Calculated properties

When the reaction Co(tmeda)Cl2* → Co(CH3N(CH2)CH2CH2N(CH3)CH3)Cl2* + H* on Si-terminated CoSi2(111) precovered with 8.1 H per nm² (1.49 nm² cell, tmeda: tetramethylethylenediamine) is calculated with RPBE//rev-vdW-DF2 (remark: the layer has a lower arrangement that the search missed; the barrier may be far too high, as the path may not begin at the reactant's lowest pose), the transition-state energy referenced to the vapour-phase reactant is 2.03 eV. When the reaction Rh(MeCp)(chd)* → Rh(chd)* + (MeCp)* on Rh(211) precovered with 11.2 H per nm² (1.78 nm² cell, chd: 1,3-cyclohexadiene) is calculated with optB88-vdW//rev-vdW-DF2 (remark: the same calculation in rev-vdW-DF2 missed its lab check on clean surfaces' barriers), the transition-state energy referenced to the vapour-phase reactant is -2.07 eV. We ran RPBE//rev-vdW-DF2 on the reaction IrCp(CO)2* → IrCp(CO)* + CO* on Ir(211) precovered with 5.5 H per nm² (1.82 nm² cell) and found that its transition-state energy referenced to the vapour-phase reactant is -1.13 eV and its ΔE_a,app (covered − clean), with gas-phase reference states is 1.48 eV. When the surface reaction (CH₃)₃CNH₂_ads → CH₃C(CH₂)(CH₃)NH₂_ads + H_ads on Mo(110) with 5.3 × 10¹⁴ cm⁻² of preadsorbed I (1.12 nm² cell) is calculated with RPBE//rev-vdW-DF2 (remark: any barrier to entering the layer is left out), the transition-state energy referenced to the vapour-phase reactant is 2.02 eV. We ran optB88-vdW//rev-vdW-DF2 on the reaction MoOCl4* → MoCl4* + O* on Si-terminated tetragonal MoSi2(112) precovered with 6.5 CH3 per nm² (1.24 nm² cell) (remark: the same calculation in rev-vdW-DF2 missed its lab check on clean surfaces' barriers; the layer has a lower arrangement that the search missed; the saddle has no imaginary mode on a rigid slab; the surface itself rearranges; the layer rearranges into a higher form than its reference, and a lower one may exist; may include a further rebuilding of the surface; any barrier to entering the layer is left out) and found that its transition-state energy referenced to the vapour-phase reactant is -0.28 eV. When RuCl₄* → RuCl₃* + Cl* on CsCl-type RuSi(110), Ru/Si termination, 7.2 CH₃ per nm² precoverage (0.97 nm² cell) is calculated with RPBE//rev-vdW-DF2 (remark: the saddle has no imaginary mode on a rigid slab; the surface itself rearranges; the layer rearranges into a higher form than its reference, and a lower one may exist), the transition-state energy referenced to the vapour-phase reactant is 2.12 eV and the ΔE_a,app (covered − clean), with gas-phase reference states is 4.12 eV. When the reaction AlH3(N(CH3)3)* → AlH2(N(CH3)3)* + H* on Al-terminated γ-TiAl(110) precovered with 7.3 Br per nm² (1.37 nm² cell) is calculated with optB88-vdW//rev-vdW-DF2 (remark: the same calculation in rev-vdW-DF2 missed its lab check on clean surfaces' barriers; the layer has a lower arrangement that the search missed; the surface itself rearranges; counts from the reactant's rearranged layer; the top may be too high, as its layer is in a higher form than the reactant's; may include a further rebuilding of the surface; any barrier to entering the layer is left out), the transition-state energy referenced to the vapour-phase reactant is -1.70 eV. When the surface reaction Al(CH₃)₃(a) → Al(CH₃)₂(a) + CH₃(a) on Al-terminated RuAl(100) with F preadsorbed at 13.0 atoms nm⁻² (1.07 nm² cell) is calculated with r²SCAN+rVV10//rev-vdW-DF2 (remark: the same calculation in rev-vdW-DF2 missed its lab check on clean surfaces' barriers; the surface itself rearranges; the layer rearranges into a higher form than its reference, and a lower one may exist; any barrier to entering the layer is left out; an earlier saddle may be higher), the transition-state energy referenced to the vapour-phase reactant is -1.14 eV. When the reaction Ni(tmeda)Cl2* → NiCl2* + tmeda* on Al/Ni-terminated NiAl(110) precovered with 7.3 CH3 per nm² (1.64 nm² cell, tmeda: tetramethylethylenediamine) is calculated with optB88-vdW//rev-vdW-DF2 (remark: the same calculation in rev-vdW-DF2 missed its lab check on clean surfaces' barriers; any barrier to entering the layer is left out; DFT didn't follow the whole path), the transition-state energy referenced to the vapour-phase reactant is -0.46 eV. When the reaction SiCl4* → SiCl3* + Cl* on Si-terminated NiSi2(111) precovered with 1.7 PF3 per nm² (1.15 nm² cell) is calculated with RPBE//rev-vdW-DF2 (remark: any barrier to entering the layer is left out; only an estimate, as no saddle converged), the transition-state energy referenced to the vapour-phase reactant is 1.11 eV. When HCOOH* → COOH* + H* on Ru(0001) with 1.3 chd per nm² (1.59 nm² cell, chd: 1,3-cyclohexadiene) is calculated with r²SCAN+rVV10//rev-vdW-DF2 (remark: the same calculation in rev-vdW-DF2 missed its lab check on clean surfaces' barriers; the search may have missed a lower arrangement of the layer; any barrier to entering the layer is left out), the transition-state energy referenced to the vapour-phase reactant is -0.93 eV. When Si₃H₈* → SiH₃SiH₂SiH₂* + H* on a CoSi(100) slab (Co/Si-terminated) with a preadsorbed Cp coverage of 1.9 nm⁻² (1.56 nm² cell) is calculated with r²SCAN+rVV10//rev-vdW-DF2 (remark: the same calculation in rev-vdW-DF2 missed its lab check on clean surfaces' barriers; the slab's lower magnetic state isn't used), the transition-state energy referenced to the vapour-phase reactant is -3.24 eV. When the reaction Rh(CH2CHCH2)(CO)2* → Rh(CO)2* + CH2CHCH2* on Si-terminated MnP-type RhSi(011) (axes b < a < c) precovered with 7.6 Cl per nm² (1.58 nm² cell) is calculated with RPBE//rev-vdW-DF2 (remark: the barrier may be too high, as the path starts above the reactants' lowest state; the layer rearranges into a higher form than its reference, and a lower one may exist), the transition-state energy referenced to the vapour-phase reactant is 2.42 eV and the ΔE_a,app (covered − clean), with gas-phase reference states is 3.60 eV.